Task: estimate the transition-state theory on optB88-vdW//r²SCAN+rVV10 result for the reaction [C2H3O2]* + HfCp2Me2 → Me* + [C2H3O2]Hf(C5H5)2Me (HfCp2Me2 = bis(cyclopentadienyl)dimethylhafnium) at a full inhibitor layer of acetic acid (bound by AcOH + OH* → C2H3O2* + H2O; 3.4 per nm²) on amorphous SiO₂ surface bearing 4.1 OH groups per nm² (supercell area 1.45 nm², p_gas = 10 Pa) (remark: not checked against measurements; a higher saddle may lie on the way; an unconfirmed saddle; one patch of a glass that a learned potential made; the separated products may be too high; the slab has a lower form; with estimated vibrations).
Answer: lg(r_net / s⁻¹) per site, competing pathways excluded, T = 150 °C -4.4, lg(r_net / s⁻¹) per site, competing pathways excluded, T = 250 °C -4.0 and lg(r_net / s⁻¹) per site, competing pathways excluded, T = 350 °C -3.6